When Ni9Al17O34 (space group C2/m) is calculated with r2SCAN+U (remark: the magnetic order is undecided), the largest atomic moment is 1.66 μB, the magnetisation is 0.02 T and the lead of parallel spins over the best other order is -51 meV per magnetic atom.
We ran AMSET (on HSE06's bands) on Cu2MgGeSe4 (space group I-4) (light: sun, lifetime: 1, gap: HSE06, bands: hse06) and found that its mobility of electrons in the cell is 1082.3 cm²/(V s) and its mobility of holes in the cell is 96.1 cm²/(V s).